Crystal & Symmetry & Case & Method & Remark & Result & experimental value \\
\hline
KBaCu3O6 & Cmcm, #63 & - & r2SCAN+U & - & shear modulus μ 22 GPa; Young's modulus 59 GPa & - \\
Mg2Au3TaO6 & C2/m, #12 & - & r2SCAN+U, scaled to measurement & - & r²SCAN+U emission energy Eem of Mn²⁺ 1.52 eV & - \\
BaAu3Ga4 & P4/mmm & (100) surface & r2SCAN meta-GGA & - & specific surface energy 0.76 J m-2 & - \\
Al16GeSb15 & I-43m, #217 & (110) face & the study of adsorption in HSE06+D4 (starting from r2SCAN's structures) & on one of two sides that nearly tie & E_ads(Cl) from HSE06+D4 -1.56 eV & - \\
CeCoSi2 & Cmcm & - & r2SCAN meta-GGA & the magnetic order is undecided & maximum atomic magnetic moment μ_max 0.35 μ_B; saturation magnetization 0.00 T; magnitude of the spin polarization at the Fermi level 0.00 %; energetic preference for ferromagnetism over the lowest-lying alternative ordering -2 meV per magnetic atom & - \\
BeGaSiN3 & Cc, #9 & (010) face & r2SCAN meta-GGA & - & ionization energy 6.16 eV & - \\
LuScO2 & R-3m, #166 & - & r2SCAN meta-GGA & - & cell volume per atom 15.9 Å³/atom & - \\
K3Ba2La3Pt4Zn4C12 & P-3m1, #164 & - & r2SCAN+rVV10 & - & cell volume per atom 20.4 Å³/atom & - \\
LiMgMnV6O12 & Imma, #74 & - & HSE06 hybrid DFT & - & calculated smallest direct gap 1.95 eV; mass per unit volume 4.34 g/cm³; formation energy ΔEcp relative to the most competing phases 14 meV per atom & - \\
CaAl2Te2S2 & R-3m, #166 & - & r2SCAN meta-GGA & - & mass per unit volume 3.38 g/cm³; formation energy ΔEcp relative to the most competing phases 9 meV per atom; cohesive energy (E_coh) 4.10 eV/atom & - \\
tricalcium phosphate & R-3m, #166 & - & HSE06 hybrid DFT & - & ΔEf -2.98 eV/atom & Ca3(PO4)2 (beta, R3c): formation enthalpy -4120.8 kJ/mol (298.15 K) \\
Hf5Sn2B8 & P-6m2, #187 & - & r2SCAN meta-GGA & - & mass per unit volume 10.71 g/cm³; formation energy ΔEcp relative to the most competing phases 21 meV per atom; cohesive energy (E_coh) 6.75 eV/atom; electronic DOS g(EF) 0.13 per eV per atom & - \\
β-tantalum oxynitride & P2_1/c, #14 & - & r2SCAN meta-GGA & no self-trapped carrier was found & self-trapping energy of the electron polaron 0.00 eV & - \\
farringtonite Mg3(PO4)2 & P21/c & - & DD-r2SCANH & - & calculated E_gap 9.76 eV & - \\
Zn2InAlAs2S2 & P21 & (100) surface & r2SCAN meta-GGA & - & ionization energy 5.22 eV & - \\
ZnPt3O7 & R-3 & (0001) surface & r2SCAN meta-GGA & - & specific surface energy 0.25 J m-2 & - \\
SrMg23O24 & Cmmm, #65 & - & HSE06 hybrid DFT & - & mass per unit volume 3.70 g/cm³; formation energy ΔEcp relative to the most competing phases 55 meV per atom & - \\
vanadyl arsenate & P4/n, #85 & - & r2SCAN+D4 & - & mass per unit volume 4.20 g/cm³; formation energy ΔEcp relative to the most competing phases -20 meV per atom & - \\
La6Ac2O10NF & P2/m, #10 & - & r2SCAN meta-GGA & - & cell volume per atom 17.1 Å³/atom & - \\
SrCu2Si2 & I4/mmm & - & r2SCAN meta-GGA & - & K0 92 GPa & - \\
V2(BF4)F6 & P1 & - & r2SCAN+U+rVV10 & - & sliding barrier ΔE_slide 1.36 meV Å⁻²; interlayer sliding barrier (at the harder gap if there are two) 1.36 meV Å⁻² & - \\
Li3Ba3CaLuHfO9 & C2221 & - & r2SCAN meta-GGA & - & shear modulus μ 54 GPa; Young's modulus 137 GPa & - \\
indium monoselenide & Pnnm, #58 & - & evGW0 from r2SCAN & - & minimum direct band gap (evGW0) 1.99 eV & InSe (layered): smallest direct gap 1.42 eV (optical) \\
Mg8Zn3GaSe12 & Cm, #8 & - & r2SCAN meta-GGA & - & shear modulus μ 19 GPa; Young's modulus 50 GPa & - \\